DFT results

| crystal | space group | system | method | remark | substitution energy E_sub [eV] |
|---|---|---|---|---|---|
| Si₇CGe₆ | R3, rhombohedral | Ga_Si (site 2 of 3), 1 in 14 | SevenNet-l3i5 (machine-learned potential) | - | -0.05 |
| Cu₃AsS₄ | P4̄3m, cubic | vanadium substitutional on Cu, 1 in 12 | optPBE-vdW | doubtful: it includes the strain energy of another functional's geometry | -1.83 |
| cadmium mercury sulfide (CdHg₂S₃) | Cc, monoclinic | Se_S (site 3 of 3), 1 in 18 | SCAN+rVV10 | doubtful: it includes the strain energy of another functional's geometry | 0.13 |
| YbH₂O₂Cl | P2₁/m, monoclinic | F_Cl, 1 in 4 | OFR2 | doubtful: it includes the strain energy of another functional's geometry | -1.74 |
| intermetallic Hf₆CuGa₂ | P6̄2m, hexagonal | Ge_Ga, 1 in 6 | HSE06 | doubtful | -0.51 |
| BiSb2GaSe6 | - | Cd substituting for Ga in a sheet, 1 in 4 | LDA | doubtful: it includes the strain energy of another functional's geometry | 0.11 |
| intermetallic CaCuBi₂ | P4/nmm, tetragonal | Sn_Bi (8-fold site), 1 in 16 | PBEsol | - | 0.10 |
| In₃B₃P₅As | P3m1, trigonal | Ge_In (site 2 of 3), 1 in 9 | PBEsol | - | 0.08 |